Calculated properties

formula & system & theory & remark & initial-state Zn 1s core-level binding energy shift relative to the Zn average in the defect-free film [eV] & initial-state Zn 1s core-level binding energy shift relative to the same atom in the defect-free structure [eV] \\
\hline
a-InGaZnO₄ obtained at a quenching rate of 3 K ps⁻¹ & Zn atom (bonded to 5 O; 2.51 Å from the defect) at an O vacancy holding two H (charge +2; as one H on metal and a hydroxyl; the missing O was bonded to 1 In, 1 Ga and 1 Zn; nearest metals In at 2.0 Å, Ga at 2.0 Å, Zn at 2.5 Å, Zn at 2.9 Å and Ga at 2.9 Å) & DFT-r2SCAN & not checked against measurements; a learned potential made the glass; without the cell's charged background, about 0.2 eV higher per unit of positive charge; with the core hole its sign may differ & -0.16 & -0.25 \\
indium zinc oxide (amorphous, 1 In per 3 Zn) & Zn atom (bonded to 4 O; 2.96 Å from the defect) at interstitial H (charge -1; as H on metal; nearest metals Zn at 1.6 Å, Zn at 1.9 Å, In at 2.9 Å, Zn at 3.0 Å and Zn at 3.0 Å) & DFT-r2SCAN & not checked against measurements; a learned potential made the glass; usually not the lowest form at this charge; without the cell's charged background, about 0.2 eV higher per unit of positive charge; with the core hole its sign may differ & 0.07 & -0.09 \\